First-principles data

Calculations on the (11-20) surface of Ni3N (space group P6322) (11.4 Å film) with HSE yield a density of states within about 0.2 eV of the Fermi level of 0.353 states/eV per atom.
With WC, we obtain for a (100)-oriented slab of Au₈Ag₃ (t_film ≈ 13 Å, surface ∥ parent {510}_cubic, outermost Au → Cu) a density of states within about 0.2 eV of the Fermi level of 0.257 states/eV per atom.